{"formula": "TiTaC", "case": "(11-20)-cut slab, thickness ≈ 9 Å, V substituted for the outermost Ta", "xc": "DFT-PBE", "density of states within about 0.2 eV of the Fermi energy [states/eV per atom]": 0.813}
{"formula": "NbMo2(0001) surface", "sg": "P-3m1", "case": "11.2 Å thick layer", "xc": "SevenNet-0 (machine-learned potential)", "surface energy per unit area [J m-2]": 3.13}
{"formula": "Ge4H", "case": "sheet, with F for the outermost H", "xc": "WC", "electron affinity χ [eV]": 6.70}
{"formula": "B2 TiZn", "sg": "Pm-3m", "case": "neutral Ti vacancy defect (VTi), 32-atom supercell", "xc": "DFT-PBEsol", "average outward movement of the atoms coordinating the defect site [Å]": -0.172, "greatest distance moved by any host atom [Å]": 0.172}